Computed values

Compound & System & Theory & Remark & Result \\
\hline
ZnSe & As replacing Se, q = -1, n$_{def}$ = 1 × 10²⁰ cm⁻³, no scattering by free carriers & PBEsol (partly with r2SCAN force constants) + T-matrix and Boltzmann transport & the same calculation in r2SCAN missed its lab check on dopants that give free carriers; the defect's scattering is probably a little low; the change in the bonds probably reaches beyond the atoms calculated & κ$_{ph}$ at 300 K for a 20 nm phonon-boundary scattering length 3.66 W/m·K; κ$_{ph}$ at 300 K for a 100 nm phonon-boundary scattering length 7.37 W/m·K; κ$_{ph}$ at 300 K for a 1000 nm phonon-boundary scattering length 13.1 W/m·K \\
MgO & As at an interstitial site, q = -1, n$_{def}$ = 1 × 10²⁰ cm⁻³, no scattering by free carriers & HSE06 (partly with r2SCAN force constants) + T-matrix and Boltzmann transport & the same calculation in r2SCAN missed its lab check on dopants that give free carriers; the defect's scattering is probably a little low & mean phonon-defect scattering rate at 2 THz (force-constant perturbation only) 33 ns⁻¹; mean phonon-defect scattering rate at 3 THz (force-constant perturbation only) 420 ns⁻¹; mean phonon-defect scattering rate at 4 THz (force-constant perturbation only) 570 ns⁻¹; mean phonon-defect scattering rate at 6 THz (force-constant perturbation only) 350 ns⁻¹; mean phonon-defect scattering rate at 8 THz (force-constant perturbation only) 250 ns⁻¹; mean phonon-defect scattering rate at 12 THz (force-constant perturbation only) 350 ns⁻¹ \\
Re at the Σ5 (210)[001] symmetric tilt grain boundary in bcc W & substituting for W 0.3 Å from the boundary plane, one solute atom per 0.90 nm² & DFT (r2SCAN) & this method missed its lab check & ΔE$_{seg}$ (bulk W substitutional reference, negative = exothermic segregation) -0.57 eV \\
hydrogenated amorphous silicon, with 10% H (modelled as H12Si108) & reaction Si-H + HBr → Si-Br + H2 of one molecule with one Si-H bond, at one 1.49 Å bond picked for a low transition state, with the attacked Si bonded to H at 1.49, Si at 2.37, Si at 2.42 and Si at 2.48 Å, and the leaving H to 1 Si, in the product & r2SCAN+rVV10 & a learned potential made the glass & d(Si–Br) between the attacked atom and the Br from the molecule 2.27 angstrom \\